Simulation summary

PH3 adsorbed on bare W(110), coverage 0.88 per nm², intact by r²SCAN+rVV10 (remark: at best metastable, as a reacted form is lower in r2SCAN+rVV10) → shortest bond from adsorbate P to surface W 2.47 Å, largest change in P-H bond length on adsorption -0.004 Å